At the harmonic transition-state theory on RPBE//rev-vdW-DF2 level, the H-transfer step from adsorbed PH$_{2}$ to the Rh(100) surface, PH$_{2}$* → PH* + H* (remark: the saddle is mainly another motion than the bond's breaking) shows a base-10 logarithm of the forward reaction rate constant in s⁻¹ at 200 °C of 12.0, a base-10 logarithm of the forward reaction rate constant in s⁻¹ at 300 °C of 12.1, a base-10 logarithm of the forward reaction rate constant in s⁻¹ at 400 °C of 12.1 and a log10 of the reverse rate constant in s⁻¹ at 300 °C, per site at unit coverages of 0.2.

At the harmonic transition-state theory on RPBE//rev-vdW-DF2 level, the reaction Ru(C6H6)(chd)* → Ru(cyclo[CH2CHCHCHCHCH])(C6H6)* + H* on Al-terminated RuAl(100) precovered with 1.2 chd per nm² (1.61 nm² cell, chd: 1,3-cyclohexadiene) (remark: may be too fast, as any rise to the separated fragments isn't counted; the reactant is unbound in this method, so this means little) shows a base-10 logarithm of the forward reaction rate constant in s⁻¹ at 200 °C of -2.9, a base-10 logarithm of the forward reaction rate constant in s⁻¹ at 300 °C of -0.3 and a base-10 logarithm of the forward reaction rate constant in s⁻¹ at 400 °C of 1.6.

According to harmonic transition-state theory on RPBE//rev-vdW-DF2, the reaction Ru(C6H6)(chd)* → Ru(C6H6)* + chd* on Ru(10-15) precovered with 11.8 H per nm² (1.69 nm² cell, chd: 1,3-cyclohexadiene) (remark: an adsorbate's ring lies on the surface, and has nearly left its metal; DFT didn't follow the whole path; may be too fast, as any rise to the separated fragments isn't counted; the reactant is unbound in this method, so this means little) has a base-10 logarithm of the forward reaction rate constant in s⁻¹ at 200 °C of 7.8, a base-10 logarithm of the forward reaction rate constant in s⁻¹ at 300 °C of 8.8 and a base-10 logarithm of the forward reaction rate constant in s⁻¹ at 400 °C of 9.6.

At the harmonic transition-state theory on r²SCAN+rVV10//rev-vdW-DF2 level, Al(CH$_{3}$)$_{3}$(ads) → Al(CH$_{3}$)$_{2}$(ads) + CH$_{3}$(ads) on Br-covered Mo(321), initial Br coverage 6.3 atoms nm⁻² (1.11 nm² cell) (remark: the same calculation in rev-vdW-DF2 missed its lab check on clean surfaces' barriers; an adsorbed state may be short-lived; may be too fast, as any rise to the separated fragments isn't counted) shows a base-10 logarithm of the forward reaction rate constant in s⁻¹ at 200 °C of 10.8, a base-10 logarithm of the forward reaction rate constant in s⁻¹ at 300 °C of 11.2 and a base-10 logarithm of the forward reaction rate constant in s⁻¹ at 400 °C of 11.5.

According to harmonic transition-state theory on optB88-vdW//rev-vdW-DF2, the reaction cyclo[C(CH2CO)CHCHCHCH]* → cyclo[C(CH2)CHCHCHCH]* + CO* on Ir(100) (remark: the same calculation in rev-vdW-DF2 missed its lab check on barriers) has a base-10 logarithm of the forward reaction rate constant in s⁻¹ at 200 °C of 6.5, a base-10 logarithm of the forward reaction rate constant in s⁻¹ at 300 °C of 7.9, a base-10 logarithm of the forward reaction rate constant in s⁻¹ at 400 °C of 8.9 and a log10 of the reverse rate constant in s⁻¹ at 300 °C, per site at unit coverages of -2.9.

According to harmonic transition-state theory on optB88-vdW//rev-vdW-DF2, SiClCH2CHCH2* → CH2CHCH2* + SiCl* on Co/Si-terminated CoSi2(110) (remark: the same calculation in rev-vdW-DF2 missed its lab check on barriers; the surface itself rearranges) has a base-10 logarithm of the forward reaction rate constant in s⁻¹ at 200 °C of 0.9, a base-10 logarithm of the forward reaction rate constant in s⁻¹ at 300 °C of 3.1 and a base-10 logarithm of the forward reaction rate constant in s⁻¹ at 400 °C of 4.6.

According to harmonic transition-state theory on r²SCAN+rVV10//rev-vdW-DF2, the reaction Zr(CH3)(Cp)* → Zr(Cp)* + CH3* on Al-terminated D023-ZrAl3(110) (remark: the same calculation in rev-vdW-DF2 missed its lab check on barriers) has a base-10 logarithm of the forward reaction rate constant in s⁻¹ at 200 °C of 7.3, a base-10 logarithm of the forward reaction rate constant in s⁻¹ at 300 °C of 8.4, a base-10 logarithm of the forward reaction rate constant in s⁻¹ at 400 °C of 9.2 and a log10 of the reverse rate constant in s⁻¹ at 300 °C, per site at unit coverages of 7.2.

At the harmonic transition-state theory on RPBE//rev-vdW-DF2 level, CH$_{2}$CHCCH* → CHCHCCH* + H* on the Mo/Si-terminated (110) surface of tetragonal MoSi$_{2}$ shows a base-10 logarithm of the forward reaction rate constant in s⁻¹ at 200 °C of 7.9, a base-10 logarithm of the forward reaction rate constant in s⁻¹ at 300 °C of 8.9, a base-10 logarithm of the forward reaction rate constant in s⁻¹ at 400 °C of 9.6, a log10 of the reverse rate constant in s⁻¹ at 300 °C, per site at unit coverages of 9.3 and a log10 of the reactive sticking coefficient at 300 °C of 0.0.

At the harmonic transition-state theory on rev-vdW-DF2 level, the reaction SiF3N(CH3)2* → N(CH3)2* + SiF3* on Ni/Si-terminated NiSi(010) (axes b < a < c) (remark: this method missed its lab check on barriers) shows a base-10 logarithm of the forward reaction rate constant in s⁻¹ at 200 °C of 10.0, a base-10 logarithm of the forward reaction rate constant in s⁻¹ at 300 °C of 10.3, a base-10 logarithm of the forward reaction rate constant in s⁻¹ at 400 °C of 10.6, a log10 of the reverse rate constant in s⁻¹ at 300 °C, per site at unit coverages of 3.6 and a log10 of the reactive sticking coefficient at 300 °C of -2.9.

According to harmonic transition-state theory on rev-vdW-DF2, AlH$_{2}$(N(CH$_{3}$)$_{2}$)* → AlH$_{2}$* + N(CH$_{3}$)$_{2}$* on the Al-terminated NiAl(100) surface (remark: this method missed its lab check on barriers) has a base-10 logarithm of the forward reaction rate constant in s⁻¹ at 200 °C of 4.7, a base-10 logarithm of the forward reaction rate constant in s⁻¹ at 300 °C of 6.2, a base-10 logarithm of the forward reaction rate constant in s⁻¹ at 400 °C of 7.3, a log10 of the reverse rate constant in s⁻¹ at 300 °C, per site at unit coverages of 5.7 and a log10 of the reactive sticking coefficient at 300 °C of 0.0.